## single gas-phase pair of neutral Ge and Sb atoms, lowest-energy state found, with respect to the isolated atoms
scalar-relativistic CCSD(T) results
remark: not checked against measurements
pair interaction energy at an interatomic distance of 1.4 Å: 29.77 eV
pair interaction energy at an interatomic distance of 1.5 Å: 18.74 eV
pair interaction energy at an interatomic distance of 1.6 Å: 11.28 eV
pair interaction energy at an interatomic distance of 1.8 Å: 2.829 eV
pair interaction energy at an interatomic distance of 2 Å: -0.804 eV
pair interaction energy at an interatomic distance of 2.2 Å: -2.132 eV

## Ru (ruthenium metal) (P63/mmc), step running along [1-210] that results from misorientation towards (10-10) on the (10-11) surface, single-height step modelled by the stepped (30-32) surface without reconstruction, terraces 13.4 Å across ending in two closely spaced planes, edge termination ranked second in stability by PBEsol, whose most undercoordinated atom is 6-coordinate Ru, averaged across the 9-coordinate Ru atoms counting neighbours out to 3.15 Å
DFT-PBEsol results
outward relaxation perpendicular to the vicinal surface relative to the bulk-terminated position: -0.06 Å
average bond length change relative to bulk: -1.1 %
εd − EF (occupied states only): -2.78 eV

## bare Cu(111), reaction [C4H9O3P]H* + HfCp(NMe2)3 → [C4H9O3P]Hf(C5H5)(NMe2)2* + HNMe2 (HfCp(NMe2)3 = (cyclopentadienyl)tris(dimethylamido)hafnium) at a full inhibitor layer of butylphosphonic acid (bound by BuPO3H2 → PC4H10O3* + ½ H2; 5.4 per nm²), less one molecule per cell,, 1.48 nm² cell, gas at 10 Pa
transition-state theory on optB88-vdW//r²SCAN+rVV10 results
remark: not checked against measurements; from a constrained structure, not a true saddle; the reference layer relaxed to a lower form; the separated products may be too high; with estimated vibrations
base-10 logarithm of the per-site net rate in s⁻¹ at 150 °C, assuming no competing reactions: -15.1
base-10 logarithm of the per-site net rate in s⁻¹ at 250 °C, assuming no competing reactions: -12.7
base-10 logarithm of the per-site net rate in s⁻¹ at 350 °C, assuming no competing reactions: -11.0

## fully strained (unrelaxed in-plane) epitaxial Cu layer on Pd(100), 3 ML
r²SCAN+rVV10 results
remark: the slab's magnetism may be an artefact
electronic work function (EWF): 4.45 eV
minimum first-layer–substrate Pd distance: 2.58 Å
net atomic charge from Bader analysis, per first-layer atom: 0.13 e
absolute value of the Hirshfeld-projected spin moment per atom, top layer: 0.00 μB
d-band center of the topmost atomic layer (EF = 0): -2.32 eV

## clean W(110) surface, bis(cyclopentadienyl)dimethylhafnium adsorbed on a full inhibitor layer of butanethiol (bound by BuSH → C4H9* + S* + ½ H2; 2.7 per nm²), less one molecule per cell,, simulation cell cross-section 1.48 nm²
r²SCAN+rVV10 results
d_min(C_molecule–W_surface): 2.54 Å
h(Hf) of the precursor above the uppermost heavy atom of the unperturbed layer: 0.3 Å
Q_Bader(adsorbate): -0.02 e

## ZrCp(NMe2)3 adsorbed on Si(100)-(2×1), with one H on each dimer atom, molecularly adsorbed at 0.85 per nm²
r²SCAN+rVV10 results
E_def,surf: 0.01 eV
adsorbate deformation energy: 0.02 eV
adsorbate-slab interaction energy, excluding deformation energies: -0.68 eV
adsorption energy contribution from nonlocal vdW correlation: -0.54 eV

## amorphous In-Ga-Zn oxide (In:Ga:Zn = 3:2:1), In atom (with a share of the trapped electrons; neighbours O at 2.22, 2.24, 2.26, 2.27, 2.30 and 2.58 Å; nearest metal In at 2.89 Å; 4.71 Å from the defect) at interstitial H (charge -1; as a hydroxyl; nearest metals Zn at 2.3 Å, In at 2.5 Å, Ga at 2.6 Å, In at 2.8 Å and In at 3.4 Å)
HSE06 on r²SCAN geometries results
remark: such values missed their lab check, which had only other elements; a learned potential made the glass; it may ionize in a larger cell; metals trap two of the electrons, and in HSE06 such forms are almost never as stable as charge +1
¹¹⁵In quadrupolar coupling constant C_Q: 189 MHz
η (EFG): 0.86

## a free-standing (101) film of 8 cation layers cut from polar orthorhombic (Pca21) Hf0.5Zr0.5O2, polar axis c, Hf and Zr in alternate planes, with 2 H2O taken up on each face and 1 × (H⁺ taken off on the positive face and H⁺ added on the negative face) per 37 Å² cell
r²SCAN+rVV10 results
remark: not checked against measurements
surface stress fxx (x along the 5.04 Å cell edge, tensile > 0): 0.35 N/m
surface stress perpendicular to the 5.04 Å cell edge (tensile positive): 1.76 N/m
absolute off-diagonal component of the surface stress tensor, with one axis along the 5.04 Å cell edge: 0.36 N/m

## model native oxide of W: a-WO3, 4.1 OH nm⁻², tricarbonyl(trimethylenemethane)ruthenium adsorbed on a full inhibitor layer of (dimethylamino)trimethylsilane (bound by SiMe3(NMe2) + H* → SiC3H9* + C2H7N; 2.7 per nm²), less one molecule per cell,, simulation cell cross-section 1.46 nm²
r²SCAN+rVV10 results
remark: not checked against measurements; one patch of a glass that a learned potential made
molecular ΔE_ads (negative for binding): -0.74 eV

## gaseous AlMe(acac), name: (acetylacetonato)(methyl)aluminium
binary-encounter-Bethe (BEB) theory on Hartree-Fock orbitals with an ωB97M-V threshold results
remark: not checked against measurements
⟨σ_ion v⟩ for Maxwellian electrons at kT_e = 2 eV: 1.7e-15 m³/s
⟨σ_ion v⟩ for Maxwellian electrons at kT_e = 3 eV: 7.5e-15 m³/s
⟨σ_ion v⟩ for Maxwellian electrons at kT_e = 5 eV: 3.3e-14 m³/s
⟨σ_ion v⟩ for Maxwellian electrons at kT_e = 10 eV: 1.4e-13 m³/s

## hydroxylated m-ZrO2(-111) surface (4.5 bridging OH/nm²), reaction O-H* + HfCl4 → O-HfCl3* + HCl at a full inhibitor layer of butanethiol (bound by BuSH + OH* → C4H9S* + H2O; 3.0 per nm²), less one molecule per cell,, simulation cell cross-section 1.33 nm²
rev-vdW-DF2//r²SCAN+rVV10 results
remark: not checked against measurements; from a constrained structure, not a true saddle; the products lie above the transition state
transition-state energy relative to the separated reactants: -1.60 eV
ETS(inhibited) − ETS(uninhibited), each at its best site: 0.36 eV

## an extra Cu atom in amorphous SiOCN with 11% H, mean over cells' lowest sites
r²SCAN+rVV10 on r²SCAN geometries results
remark: not checked against measurements; the glass is a bond-switching model; inside a band
ε(2+/+) − Ev: -0.38 eV

## Gd,Ti-codoped polar orthorhombic (Pca2_1) HfO2 with Gd on 12.5% and Ti on 6.25% of the cation sites and compensating vacancies on 3.12% of the O sites, zero external stress, one Hf26Gd4Ti2O62 SQS supercell, one domain, index 1 for the long axis and 3 for the polar axis, pointing along P relative to fluorite
DFT (LDA) results
remark: not checked against measurements; the polar phase is strongly distorted
stiffness coefficient C44: 79 GPa
stiffness coefficient C55: 71 GPa
stiffness coefficient C66: 93 GPa

## e + SeOF2 → F + SeOF+ + 2e (dissociative ionization, gas phase)
B2GP-PLYP-D3(BJ)//ωB97X-D3(BJ) results
remark: not checked against measurements
Eth (thermochemical, 0 K): 13.44 eV

## the gas-phase ion-pair formation e⁻ + Rh(acac)3 → Rh(acac)2⁺ + acac⁻ + e⁻, acac: acetylacetonato
ωB97M-V//ωB97X-D3(BJ) results
remark: not checked against measurements; a ground state's spin is unsure
Eth (thermochemical, 0 K): 7.66 eV

## pristine (001) facet of C54-type TiSi2, C atom (in C5H5Co; bonded to H, 2 C and Co; one of 5 alike) of reacted CoCp(CO)2 (split into C5H5Co (on Si and Ti), CO (on Ti) and CO (on Si and Ti)), adsorbate coverage of 0.64 per nm²
PBEsol ΔSCF on r²SCAN+rVV10 geometries results
remark: its lab check passed, but had no case like this; the thin slab distorts; the surface is metastable, as it has a lower form; other products may be lower
C 1s binding energy (referenced to the Fermi level, calibrated to one measured line): 284.52 eV

## bare (101) surface of anatase TiO2, ordered monolayer of the phosphonic acid C10H6F17O3P (R-PO(OH)2 → RPO3H* + H*, R = 1H,1H,2H,2H-perfluorodecyl, H* on a surface anion), coverage 3.45 molecules nm⁻², 2 per surface cell
r²SCAN+rVV10 on rev-vdW-DF2 geometries results
remark: this kind of calculation missed its lab check; such changes were mostly too negative
work function change upon coating (vacuum level shift, no band bending): 0.43 eV

## amorphous InGaZnO4 cooled from the melt at 270 K/ps, In atom (bonded to 6 O; 2.74 Å from the defect) at interstitial H (charge +1; as a hydroxyl; nearest metals Ga at 2.4 Å, Zn at 2.6 Å, Ga at 2.6 Å, In at 2.7 Å and In at 2.7 Å)
DFT (r2SCAN) results
remark: not checked against measurements; a learned potential made the glass; without the cell's charged background, about 0.2 eV higher per unit of positive charge; with the core hole its sign may differ
In 1s binding energy shift in the initial-state approximation, relative to the In mean in the pristine film: 0.12 eV
initial-state contribution to the In 1s binding energy shift, referenced to the same atom with no defect present: 0.04 eV

## clean Mo(110) surface, O atom (in C5O5W; bonded to C, and to 3 Mo of the surface) of the adsorbed product of the step W(CO)6 → W(CO)5* + CO*, adsorbate coverage of 0.89 per nm²
RPBE ΔSCF on r²SCAN+rVV10 geometries results
remark: its lab check passed, but had no case like this; the product may have lower forms
O 1s binding energy (referenced to the Fermi level, calibrated to one measured line): 531.76 eV

## the reaction Mo((CH3)3CN)2(N(CH3)2)(NH)* → Mo((CH3)3CN)2(N(CH3)2)N* + H* on Mo/N-terminated β-Mo2N(001)
harmonic transition-state theory on rev-vdW-DF2 results
remark: this method missed its lab check on barriers; the program warned about an electronic state
log10 of the forward rate coefficient in s⁻¹ at 200 °C: 1.5
log10 of the forward rate coefficient in s⁻¹ at 300 °C: 3.5
log10 of the forward rate coefficient in s⁻¹ at 400 °C: 5.0
log10(k_rev/s⁻¹) at 300 °C, per site at unit coverages: 3.2

## W5Si3 (I4/mcm)
DFT (r2SCAN) results
remark: not checked against measurements
electron-phonon coupling parameter: 0.603
transport electron-phonon coupling constant λtr along a: 0.577
transport EPC constant λtr (c axis): 0.611
ωln (log-averaged phonon frequency): 16.6 meV

## gaseous AlH2(AsH3)⁺, cation of: (arsine)dihydridoaluminium
ωB97M-V//ωB97X-D3(BJ) results
ground-state multiplicity: 1

## W/o-Hf0.5Zr0.5O2/W stack in short circuit ((001)-oriented Pca2_1 film, (110)-oriented metal), 8 cation planes thick, ordered alloy, bcc W strained to fit the film, abrupt single-domain model, polarization counted from cubic fluorite, with W in place of all the outermost cations and 1 O added for each outermost cation at its top interface, polarized toward the top interface, planes counted from the interface that the polarization points away from
r²SCAN+rVV10 results
remark: not checked against measurements
mean net Bader charge on the cations of cation layer 1: 2.44 e
mean net Bader charge on the cations of cation layer 2: 2.67 e
mean net Bader charge on the cations of cation layer 3: 2.67 e
mean net Bader charge on the cations of cation layer 4: 2.67 e
mean net Bader charge on the cations of cation layer 5: 2.67 e
mean net Bader charge on the cations of cation layer 6: 2.67 e

## the gas-phase ligand exchange SiBr4 + Zn(C2H5)2 → SiBr3CH2CH3 + Zn(C2H5)Br
transition-state theory with Eckart tunneling on r²SCAN-D4//ωB97X-D3(BJ) results
remark: not checked against measurements
log10 of the bimolecular rate constant in cm³/(molecule·s) at 100 °C (high-pressure limit): -27.0
log10 of the bimolecular rate constant in cm³/(molecule·s) at 200 °C (high-pressure limit): -24.5
log10 of the bimolecular rate constant in cm³/(molecule·s) at 300 °C (high-pressure limit): -22.9
log10 of the bimolecular rate constant in cm³/(molecule·s) at 400 °C (high-pressure limit): -21.8

## B2H6 adsorbed at the bare (-111) face of monoclinic HfO2, molecularly adsorbed at 0.76 per nm²
r²SCAN+rVV10 results
remark: at best metastable, as a reacted form is lower in r2SCAN+rVV10
E_def,surf: 0.05 eV
adsorbate deformation energy: 0.03 eV
adsorbate-slab interaction energy, excluding deformation energies: -0.69 eV
adsorption energy contribution from nonlocal vdW correlation: -0.25 eV

## decomposition of adsorbed CH3N(CH)CH to adsorbed CH3NCH and adsorbed CH on the Ni(111) surface
harmonic transition-state theory on r²SCAN+rVV10//rev-vdW-DF2 results
remark: the same calculation in rev-vdW-DF2 missed its lab check on barriers
log10 of the forward rate coefficient in s⁻¹ at 200 °C: 5.4
log10 of the forward rate coefficient in s⁻¹ at 300 °C: 6.6
log10 of the forward rate coefficient in s⁻¹ at 400 °C: 7.5
log10(k_rev/s⁻¹) at 300 °C, per site at unit coverages: 2.0

## Si dangling bond (back-bonded to one Ge, one O and one Si) with added Cl near the interface between HfO2/SiO2 and Si0.5Ge0.5(001) strained to the Si lattice, 0.6 Å inside Si0.5Ge0.5 from interface 1, the top Si0.5Ge0.5 (001) surface capped by SiO2
hybrid DFT (HSE06) results
remark: one site in one model; the site was built around H, so may be tight; a lower structure may be missing; not checked against measurements
binding energy Eb referenced to an isolated Cl atom, positive for a bound state, with the defect charge unchanged at 0: 3.80 eV
binding energy relative to an isolated Cl atom (positive if bound) with the Fermi level at the valence band maximum of Si0.5Ge0.5: 3.80 eV
binding energy relative to an isolated Cl atom with the Fermi level at midgap of Si0.5Ge0.5 (positive = bound): 3.80 eV
Eb vs. free Cl atom (EF = Ec of Si0.5Ge0.5, > 0 if bound): 3.80 eV

## clean Co(0001) surface, F atom (bonded to 3 Co of the surface; one of 3 alike) of reacted NF3 (split into N (on Co) and 3 × F (on Co)), adsorbate coverage of 1.19 per nm²
RPBE ΔSCF on r²SCAN+rVV10 geometries results
remark: its lab check passed, but had no case like this; other products may be lower
F 1s binding energy (referenced to the Fermi level, calibrated to one measured line): 683.72 eV

## amorphous In-Ga oxide (In:Ga = 1:1), O atom (neighbours Ga at 1.84 Å (which has 4 O), Ga at 1.85 Å (4 O), In at 2.39 Å (4 O); 3.16 Å from the defect) at an O vacancy holding one H (charge -1; as H on metal; the missing O was bonded to 3 In; nearest metals In at 1.6 Å, In at 2.1 Å, Ga at 3.1 Å, In at 3.5 Å and In at 3.6 Å)
HSE06 ΔSCF on r²SCAN geometries results
remark: not checked against measurements; a learned potential made the glass; it may ionize in a larger cell; metals trap two of the electrons, and in HSE06 such forms are almost never as stable as charge +1; without the cell's charged background, about 0.2 eV higher per unit of positive charge
ΔBE(O 1s) relative to the O mean in the defect-free film: -0.20 eV

## organosilicate glass (SiCOH) in porous form (methyl:Si = 2:3, cell formula Si27C18O45H54), one He atom
rev-vdW-DF2 on r²SCAN+rVV10 geometries results
remark: not checked against measurements; the glass is a bond-switching model; in some cells the top is approximate, as no saddle converged
median Ea for permeation (highest transition state on the easiest route through the glass vs. the free gas, n = 5 cells): -0.02 eV
activation energy for diffusion, from the most stable site to the top of the easiest path through the glass (median of 5 cells): 0.02 eV

## H at an interstitial site near the interface between (0001)-oriented 4H-SiC and its Al2O3 overlayer, 4.8 Å into the 4H-SiC from interface 2, the C face, (000-1), of 4H-SiC against Al2O3, bonded to 1 C + 1 Si at charge +1, bonded to 3 Si at charge -1
hybrid DFT (HSE06) results
remark: one site in one model; this method missed its lab check
defect effective U parameter centered on charge state 0: -1.18 eV

## dissociative electron capture by gaseous RuOBr2 to give RuOBr + Br⁻
PBE0-D3(BJ)//ωB97X-D3(BJ) results
remark: not checked against measurements; a ground state's spin is unsure
Eth (thermochemical, 0 K): -0.30 eV